Crystal	Symmetry	Theory	Result
Rh3SrO6	P21/m	PBEsol	formation energy -1.26 eV atom⁻¹
Al2TiSi (111)	I-4m2	r2SCAN	vacuum work function 4.19 eV